DFT results

CaRbCsClI<sub>3</sub> in Imm2 by AM05 → calculated E<sub>g</sub> 4.04 eV